Calculated properties

| Crystal | Symmetry | Case | Theory | Remark | Electron work function [eV] |
|---|---|---|---|---|---|
| wolframite-type FeMoO4 | P2/c | (110) surface, 10.7 Å film | r2SCAN | doubtful | 5.54 |